compound	system	theory	remark	harmonic wavenumber [cm-1]
low-cristobalite SiO2(101) (single-silanol coverage: 4.9 nm⁻²)	band of the Si-O stretch of OH bonded to Si and Sn (one mode per cell) at the reacting site before the step Sn-O-H* + HfCl4 → Sn-O-HfCl3* + HCl (earlier: SnCl4 binds at O-H and loses Cl as HCl, then H2O replaces the grafted group's Cl with OH, releasing HCl (three times)), computational cell 1.6 nm² in area	PBEsol	such values missed their lab check in r2SCAN+rVV10	810